Calculated properties

1. Ga replacing Si near the interface of Si$_3$N$_4$ on the polar Al$_{0.25}$Ga$_{0.75}$N surfaces, 1.9 Å into the amorphous Si3N4 from interface 1, the metal face, (0001), of Al0.25Ga0.75N against Si3N4, at a site bonded to 4 N: HSE06 (remark: one site in one model; a metastable level; the defect moves or rebonds away from this site; this method missed its lab check) Fermi level position above the Al$_{0.25}$Ga$_{0.75}$N VBM where the stable charge state changes between 0 and -1 1.09 eV, E$_C$ − E$_t$ (0/-1, Al$_{0.25}$Ga$_{0.75}$N) 2.63 eV, 0/-1 trap level above the valence band edge of amorphous Si$_3$N$_4$ 0.43 eV, E$_C$ − E$_t$ (0/-1, a-Si$_3$N$_4$) 4.01 eV
2. H interstitial at SiO$_2$/polar Al$_{0.25}$Ga$_{0.75}$N interfaces, 4.8 Å into the Al0.25Ga0.75N from interface 2, the N face, (000-1), of Al0.25Ga0.75N against SiO2, bonded to 1 N at charge +1, bonded to 3 Al at charge -1: TASK (remark: one site in one model; the same calculation in HSE06 missed its lab check) Fermi level position above the Al$_{0.25}$Ga$_{0.75}$N VBM where the stable charge state changes between +1 and -1 2.27 eV
3. O interstitial near the Al$_2$O$_3$/Al$_{0.25}$Ga$_{0.75}$N(0001) interface, 0.9 Å into the amorphous Al2O3 from interface 1, the Ga face, (0001), of Al0.25Ga0.75N against Al2O3, bonded to 3 Al at charge +1, bonded to 3 Al at charge -2: HISS (remark: one site in one model; a metastable level in HSE06; the same calculation in HSE06 missed its lab check) Fermi level position above the Al$_{0.25}$Ga$_{0.75}$N VBM where the stable charge state changes between -1 and -2 1.82 eV